Computed values

compound, space group, theory, result
monoclinic S1 Zn2 Zr4(20-3) surface, "C2/m, #12", DFT (r2SCAN), surface energy 1.51 J/m2
rock-salt LaO, Fm-3m, DFT (r2SCAN), elongation of the equilibrium shape 1; flatness of the equilibrium shape 1; share of the equilibrium shape on its main form of face 63 %; mean surface energy of the equilibrium shape 0.916 J/m²; formation energy of a 5 nm particle -2.926 eV per atom; sphericity of the equilibrium shape 0.90
orthorhombic Ge4 Li4 Pr3(010) surface, "Immm, #71", DFT (r2SCAN), surface energy 1.08 J/m2
monoclinic Ba8 Nb7 O28 Re1, "Cm, #8", hybrid DFT (HSE06), theoretical least direct gap 2.81 eV
Mg2HgCdS4, Pmn21, r²SCAN+rVV10, density 4.26 g/cm³; energy above competing phases 41 meV/atom; cohesive energy 3.32 eV/atom
PtZnGa, P63/mmc, DFT (r2SCAN), volume 14.9 Å³/atom
trigonal La8 Mg1 O26 Si6 Sr1, "P3, #143", DFT (r2SCAN), bulk modulus 121 GPa
monoclinic Ba15 Hf16 Lu1 O48, "Cm, #8", r²SCAN0, formation energy -3.67 eV/atom
Zn2FeV3O11, P-1, hybrid DFT (HSE06), volume 12.2 Å³/atom
monoclinic CaAl(HPO4)(PO4)·2H2O(10-2) surface, "P21, #4", r²SCAN+rVV10, surface energy 0.63 J/m2
tetragonal Al1 Mn2 Si1, "I4/mmm, #139", DFT (r2SCAN), magnetic moment 0.00 μB/atom
orthorhombic N1 O1 Ti3, "Imm2, #44", DFT (LDA), volume 10.7 Å³/atom
orthorhombic Cu1 Ge1 P1 Se1, "Pca21, #29", DFT (r2SCAN), shear modulus 41 GPa; Young's modulus 105 GPa
monoclinic Hf3 O8 Sn1, "P2, #3", DFT (r2SCAN), theoretical band gap 4.38 eV
monoclinic Ge1 Na2 S3(100) surface, "P21/c, #14", r²SCAN+rVV10, ionization potential 5.01 eV
monoclinic Be15 Mo1 O16, "Cm, #8", DFT (r2SCAN), formation energy -2.69 eV/atom